According to DFT-r2SCAN, an O atom (bonded to 1 In and 2 Ga; 2.79 Å from the defect) at an O vacancy with one H 2.7 Å away (charge -1; as H on metal; the missing O was bonded to 1 In, 1 Ga and 1 Zn; the metals nearest to the vacant site are In at 1.3 Å, Ga at 1.6 Å, Zn at 2.7 Å, In at 3.1 Å and Ga at 3.4 Å) in InGaZnO₄ (amorphous, quench rate = 270 K/ps) (remark: such values missed their lab check; a learned potential made the glass; metals trap two of the electrons, and in HSE06 such forms are almost never as stable as charge +1) has a C_Q (e²qQ/h) of ¹⁷O of 6.21 MHz and an asymmetry parameter η of the electric field gradient tensor of 0.35.

At the DFT-r2SCAN level, an O atom (bonded to 4 Zn; 3.78 Å from the defect) at interstitial H (charge +1; as a hydroxyl; nearest metals Zn at 2.2 Å, Zn at 2.4 Å, Zn at 2.5 Å, Zn at 2.6 Å and Zn at 3.0 Å) in a-InZnO (In:Zn = 1:5) (remark: such values missed their lab check; a learned potential made the glass; includes a lasting rearrangement of the glass) shows a C_Q (e²qQ/h) of ¹⁷O of 0.88 MHz and an asymmetry parameter η of the electric field gradient tensor of 0.73.

According to DFT-r2SCAN, an O atom (bonded to 2 Ga and 1 Zn; 2.85 Å from the defect) at an O vacancy holding two H (charge +2; as one H on metal and a hydroxyl; the missing O was bonded to 1 In, 1 Ga and 1 Zn; nearest metals Zn at 1.9 Å, Ga at 2.1 Å, In at 2.9 Å, Ga at 3.3 Å and Ga at 3.3 Å) in amorphous In-Ga-Zn oxide (In:Ga:Zn = 1:2:1) (remark: such values missed their lab check; a learned potential made the glass) has a C_Q (e²qQ/h) of ¹⁷O of 4.82 MHz and an asymmetry parameter η of the electric field gradient tensor of 0.73.

At the DFT-r2SCAN level, an O atom (bonded to 1 In, 1 Ga and 1 Zn; 3.66 Å from the defect) at interstitial H (charge +1; as a hydroxyl; nearest metals Zn at 2.4 Å, Zn at 2.4 Å, In at 2.5 Å, In at 2.6 Å and Ga at 2.7 Å) in amorphous In-Ga-Zn oxide (In:Ga:Zn = 2:1:2) (remark: such values missed their lab check; a learned potential made the glass) shows a C_Q (e²qQ/h) of ¹⁷O of 4.72 MHz and an asymmetry parameter η of the electric field gradient tensor of 0.41.

According to DFT-r2SCAN, an O atom (bonded to 2 Ga and 1 Zn at 1.80 to 1.91 Å) in amorphous Ga-Zn oxide (Ga:Zn = 2:1) (defect-free, quenched sample 4) (remark: such values missed their lab check; a learned potential made the glass) has a C_Q (e²qQ/h) of ¹⁷O of 4.66 MHz and an asymmetry parameter η of the electric field gradient tensor of 0.86.

At the LAK on r2SCAN geometries level, an O atom (bonded to 4 In; 2.98 Å from the defect) at interstitial H (charge -1; as a hydroxyl; nearest metals Zn at 2.4 Å, In at 2.6 Å, In at 2.9 Å, In at 3.0 Å and In at 3.0 Å) in a-InZnO (In:Zn = 5:1) (remark: such values missed their lab check; a learned potential made the glass; the structure isn't a minimum in HSE06; it may ionize in a larger cell; metals trap two of the electrons, and in HSE06 such forms are almost never as stable as charge +1; includes a lasting rearrangement of the glass) shows a C_Q (e²qQ/h) of ¹⁷O of -1.40 MHz.

According to DFT-r2SCAN, an O atom (bonded to 2 In, 1 Ga and 1 Zn; 3.46 Å from the defect) at an O vacancy holding one H (charge +1; as H on metal; the missing O was bonded to 2 In and 1 Ga; nearest metals In at 1.9 Å, In at 2.1 Å, Ga at 2.8 Å, Zn at 3.3 Å and Ga at 3.4 Å) in amorphous multicomponent oxide with In, Ga and Zn cations in a mole ratio of 1:3:2 (remark: such values missed their lab check; a learned potential made the glass) has a C_Q (e²qQ/h) of ¹⁷O of -2.81 MHz and an asymmetry parameter η of the electric field gradient tensor of 0.25.

According to DFT-r2SCAN, an O atom (neighbours Ga at 1.86 Å (which has 4 O), Ga at 1.91 Å (4 O), Ga at 2.03 Å (4 O); 1.69 Å from the defect) at an O vacancy (charge +2; the missing O was bonded to 3 Ga; nearest metals Ga at 2.2 Å, Ga at 2.3 Å, Ga at 2.3 Å, Ga at 3.4 Å and In at 3.4 Å) in amorphous In-Ga oxide (In:Ga = 1:5) (remark: such values missed their lab check; a learned potential made the glass) has a C_Q (e²qQ/h) of ¹⁷O of 5.69 MHz and an asymmetry parameter η of the electric field gradient tensor of 0.25.

At the HSE06 on r2SCAN geometries level, an O atom (bonded to 3 In and 1 Zn; 2.82 Å from the defect) at an O vacancy (charge +2; the missing O was bonded to 3 In and 1 Zn; nearest metals In at 2.0 Å, Zn at 2.4 Å, In at 2.5 Å, In at 2.6 Å and Zn at 3.2 Å) in amorphous In-Zn oxide (In:Zn = 2:1) (remark: such values missed their lab check; a learned potential made the glass) shows a C_Q (e²qQ/h) of ¹⁷O of -1.89 MHz.

At the LAK on r2SCAN geometries level, an O atom (bonded to 1 In and 3 Zn; 2.53 Å from the defect) at interstitial H (charge -1; as H on metal; nearest metals Zn at 1.8 Å, In at 2.0 Å, In at 2.1 Å, Zn at 2.9 Å and Zn at 2.9 Å) in amorphous In-Zn oxide (In:Zn = 1:2) (remark: such values missed their lab check; a learned potential made the glass; usually not the lowest form at this charge; includes a lasting rearrangement of the glass) shows a C_Q (e²qQ/h) of ¹⁷O of -2.86 MHz.

At the HSE06 on r2SCAN geometries level, an O atom (bonded to 3 In at 2.04 to 2.19 Å) in a-InGaO (In:Ga = 3:1) (non-defective cell, melt-quench realization 7) (remark: such values missed their lab check; a learned potential made the glass) shows a C_Q (e²qQ/h) of ¹⁷O of 5.11 MHz.

At the HSE06 on r2SCAN geometries level, an O atom (bonded to 4 Zn at 1.93 to 2.00 Å) in a-GaZnO (Ga:Zn = 1:5) (non-defective cell, melt-quench realization 5) (remark: such values missed their lab check; a learned potential made the glass) shows a C_Q (e²qQ/h) of ¹⁷O of -1.87 MHz.

According to DFT-r2SCAN, an O atom (bonded to 1 Ga and 3 Zn; 2.83 Å from the defect) at an O vacancy (charge +2; the missing O was bonded to 1 Ga and 2 Zn; nearest metals Zn at 2.3 Å, Zn at 2.4 Å, Ga at 2.5 Å, Zn at 2.9 Å and Ga at 3.0 Å) in amorphous multicomponent oxide with In, Ga and Zn cations in a mole ratio of 1:3:6 (remark: such values missed their lab check; a learned potential made the glass) has a C_Q (e²qQ/h) of ¹⁷O of -2.58 MHz and an asymmetry parameter η of the electric field gradient tensor of 0.86.

According to HSE06 on r2SCAN geometries, an O atom (bonded to 2 In and 1 Ga; 3.69 Å from the defect) at interstitial H (charge -1; as a hydroxyl; nearest metals In at 2.6 Å, In at 2.8 Å, In at 2.8 Å, In at 2.8 Å and Ga at 2.8 Å) in a-InGaO (In:Ga = 2:1) (remark: such values missed their lab check; a learned potential made the glass; metals trap two of the electrons, and in HSE06 such forms are almost never as stable as charge +1; includes a lasting rearrangement of the glass) has a C_Q (e²qQ/h) of ¹⁷O of 5.16 MHz.

According to HSE06 on r2SCAN geometries, an O atom (bonded to 4 In at 2.17 to 2.27 Å) in amorphous multicomponent oxide with In, Ga and Zn cations in a mole ratio of 3:1:1 (non-defective cell, melt-quench realization 6) (remark: such values missed their lab check; a learned potential made the glass) has a C_Q (e²qQ/h) of ¹⁷O of -2.42 MHz.

At the DFT-r2SCAN level, an O atom (bonded to 3 In and 1 Zn; 3.23 Å from the defect) at an O vacancy with one H 3.3 Å away (charge -1; as H on metal; the missing O was bonded to 2 Ga and 1 Zn; the metals nearest to the vacant site are Ga at 1.6 Å, In at 2.0 Å, Ga at 2.2 Å, Zn at 3.3 Å and In at 3.7 Å) in amorphous multicomponent oxide with In, Ga and Zn cations in a mole ratio of 10:1:1 (remark: such values missed their lab check; a learned potential made the glass; it may ionize in a larger cell; metals trap two of the electrons, and in HSE06 such forms are almost never as stable as charge +1; includes a lasting rearrangement of the glass) shows a C_Q (e²qQ/h) of ¹⁷O of -2.80 MHz and an asymmetry parameter η of the electric field gradient tensor of 0.86.

At the LAK on r2SCAN geometries level, an O atom (neighbours Ga at 1.82 Å (which has 4 O), Ga at 1.84 Å (4 O), Zn at 2.08 Å (4 O); 2.6 Å from the defect) at an O vacancy with one H 2.5 Å away (charge -1; as H on metal; the missing O was bonded to 1 Ga and 2 Zn; the metals nearest to the vacant site are Ga at 1.6 Å, Zn at 1.7 Å, Zn at 2.2 Å, Ga at 2.9 Å and Ga at 3.3 Å) in a-GaZnO (Ga:Zn = 1:1) (remark: such values missed their lab check; a learned potential made the glass; metals trap two of the electrons) shows a C_Q (e²qQ/h) of ¹⁷O of 5.32 MHz and an asymmetry parameter η of the electric field gradient tensor of 0.15.

At the LAK on r2SCAN geometries level, an O atom (bonded to 1 Ga and 3 Zn; 2.93 Å from the defect) at an O vacancy holding one H (charge +1; as H on metal; the missing O was bonded to 1 Ga and 3 Zn; nearest metals Zn at 1.8 Å, Zn at 1.8 Å, Zn at 2.2 Å, Ga at 2.7 Å and Zn at 3.3 Å) in amorphous multicomponent oxide with In, Ga and Zn cations in a mole ratio of 1:1:2 (remark: such values missed their lab check; a learned potential made the glass) shows a C_Q (e²qQ/h) of ¹⁷O of -2.12 MHz.

According to HSE06 on r2SCAN geometries, an O atom (bonded to 1 In and 2 Ga; 3.85 Å from the defect) at an O vacancy (charge +2; the missing O was bonded to 2 Ga and 1 Zn; nearest metals Ga at 2.3 Å, Zn at 2.4 Å, Ga at 2.6 Å, Ga at 3.5 Å and Ga at 3.6 Å) in amorphous multicomponent oxide with In, Ga and Zn cations in a mole ratio of 1:4:1 (remark: such values missed their lab check; a learned potential made the glass) has a C_Q (e²qQ/h) of ¹⁷O of 6.29 MHz.

According to LAK on r2SCAN geometries, an O atom (bonded to 3 Ga; 3.82 Å from the defect) at an O vacancy holding one H (charge +1; as H on metal; the missing O was bonded to 2 Ga and 1 Zn; nearest metals Ga at 1.8 Å, Ga at 2.2 Å, Zn at 2.4 Å, Ga at 2.9 Å and Ga at 3.1 Å) in a-GaZnO (Ga:Zn = 5:1) (remark: such values missed their lab check; a learned potential made the glass) has a C_Q (e²qQ/h) of ¹⁷O of 4.18 MHz.

According to DFT-r2SCAN, an O atom (bonded to 1 Ga and 2 Zn; 2.85 Å from the defect) at interstitial H (charge -1; as a hydroxyl; nearest metals Ga at 2.3 Å, Zn at 2.4 Å, Ga at 2.6 Å, Ga at 2.7 Å and Zn at 2.8 Å) in a-GaZnO (Ga:Zn = 1:2) (remark: such values missed their lab check; a learned potential made the glass; it may ionize in a larger cell; metals trap two of the electrons, and in HSE06 such forms are almost never as stable as charge +1) has a C_Q (e²qQ/h) of ¹⁷O of 4.52 MHz and an asymmetry parameter η of the electric field gradient tensor of 0.77.

At the HSE06 on r2SCAN geometries level, an O atom (bonded to 2 In and 2 Ga at 1.86 to 2.62 Å) in amorphous multicomponent oxide with In, Ga and Zn cations in a mole ratio of 2:3:1 (non-defective cell, melt-quench realization 3) (remark: such values missed their lab check; a learned potential made the glass) shows a C_Q (e²qQ/h) of ¹⁷O of -3.01 MHz.

According to HSE06 on r2SCAN geometries, an O atom (bonded to 4 In; 3.80 Å from the defect) at an O vacancy holding one H (charge -1; as H on metal; the missing O was bonded to 4 In; nearest metals In at 1.9 Å, In at 2.1 Å, In at 2.4 Å, In at 2.9 Å and Ga at 3.5 Å) in amorphous multicomponent oxide with In, Ga and Zn cations in a mole ratio of 3:2:1 (remark: such values missed their lab check; a learned potential made the glass; it may ionize in a larger cell; metals trap two of the electrons, and in HSE06 such forms are almost never as stable as charge +1) has a C_Q (e²qQ/h) of ¹⁷O of 3.50 MHz.

According to HSE06 on r2SCAN geometries, an O atom (bonded to 2 In and 1 Ga; 2.82 Å from the defect) at interstitial H (charge -1; as H on metal; nearest metals Ga at 1.8 Å, In at 2.1 Å, In at 2.4 Å, In at 3.3 Å and Ga at 3.5 Å) in a-InGaO (In:Ga = 1:2) (remark: such values missed their lab check; a learned potential made the glass; usually not the lowest form at this charge; includes a lasting rearrangement of the glass) has a C_Q (e²qQ/h) of ¹⁷O of 6.31 MHz.

According to LAK on r2SCAN geometries, an O atom (bonded to 1 In, 1 Ga and 1 Zn; 3.94 Å from the defect) at an O vacancy (charge 0; the missing O was bonded to 1 In and 2 Zn; nearest metals Zn at 1.2 Å, In at 1.8 Å, Zn at 2.5 Å, Zn at 3.3 Å and Zn at 3.3 Å) in amorphous multicomponent oxide with In, Ga and Zn cations in a mole ratio of 2:1:3 (remark: such values missed their lab check; a learned potential made the glass) has a C_Q (e²qQ/h) of ¹⁷O of 4.71 MHz.

According to LAK on r2SCAN geometries, an O atom (bonded to 2 In and 1 Ga; 3.42 Å from the defect) at an O vacancy (charge 0; the missing O was bonded to 3 In and 1 Ga; nearest metals In at 1.6 Å, In at 2.0 Å, Ga at 2.4 Å, In at 2.4 Å and In at 3.7 Å) in amorphous In-Ga oxide (In:Ga = 1:1) (remark: such values missed their lab check; a learned potential made the glass) has a C_Q (e²qQ/h) of ¹⁷O of 2.48 MHz.

At the HSE06 on r2SCAN geometries level, an O atom (bonded to 2 In and 1 Ga; 3.64 Å from the defect) at an O vacancy (charge 0; the missing O was bonded to 4 In; nearest metals In at 1.9 Å, In at 2.2 Å, In at 2.3 Å, In at 2.7 Å and In at 3.9 Å) in amorphous multicomponent oxide with In, Ga and Zn cations in a mole ratio of 4:1:1 (remark: such values missed their lab check; a learned potential made the glass) shows a C_Q (e²qQ/h) of ¹⁷O of 6.28 MHz.

At the HSE06 on r2SCAN geometries level, an O atom (bonded to 3 In and 1 Zn; 3.68 Å from the defect) at an O vacancy (charge 0; the missing O was bonded to 3 In; nearest metals In at 1.5 Å, In at 2.2 Å, In at 2.6 Å, In at 3.5 Å and Zn at 3.5 Å) in amorphous multicomponent oxide with In, Ga and Zn cations in a mole ratio of 5:1:6 (remark: such values missed their lab check; a learned potential made the glass; includes a lasting rearrangement of the glass) shows a C_Q (e²qQ/h) of ¹⁷O of 3.56 MHz.

According to LAK on r2SCAN geometries, an O atom (bonded to 2 In and 2 Zn; 3.61 Å from the defect) at interstitial H (charge +1; as a hydroxyl; nearest metals In at 2.6 Å, Zn at 2.6 Å, In at 2.6 Å, In at 2.7 Å and In at 3.2 Å) in a-InZnO (In:Zn = 1:1) (remark: such values missed their lab check; a learned potential made the glass) has a C_Q (e²qQ/h) of ¹⁷O of 2.75 MHz.

At the LAK on r2SCAN geometries level, an O atom (bonded to 2 In and 2 Zn; 2.09 Å from the defect) at interstitial H (charge -1; as a hydroxyl; nearest metals Ga at 2.2 Å, Zn at 2.3 Å, In at 2.4 Å, In at 3.0 Å and In at 3.0 Å) in amorphous multicomponent oxide with In, Ga and Zn cations in a mole ratio of 2:1:1 (remark: such values missed their lab check; a learned potential made the glass; it may ionize in a larger cell; metals trap two of the electrons, and in HSE06 such forms are almost never as stable as charge +1; the sign means little, as η is near 1) shows a C_Q (e²qQ/h) of ¹⁷O of 2.23 MHz.

At the HSE06 on r2SCAN geometries level, an O atom (bonded to 3 In and 1 Zn; 2.91 Å from the defect) at an O vacancy holding one H (charge +1; as H on metal; the missing O was bonded to 3 In and 1 Ga; nearest metals Ga at 1.9 Å, In at 2.2 Å, In at 2.3 Å, In at 2.7 Å and Zn at 3.0 Å) in amorphous multicomponent oxide with In, Ga and Zn cations in a mole ratio of 3:1:2 (remark: such values missed their lab check; a learned potential made the glass) shows a C_Q (e²qQ/h) of ¹⁷O of -2.53 MHz.